First-principles data

PBEsol gives the lutetium aluminum niobium oxide LuAlNb₂O₈ (space group Cm, #8) (remark: doubtful) a hole effective mass mh* harmonically averaged over directions of 4.617 mₑ.
HSE06 gives TiPtIn (space group P63/mmc) (remark: without LO-TO splitting) a highest phonon wavenumber at q = 0 (without LO–TO splitting) of 221 cm-1.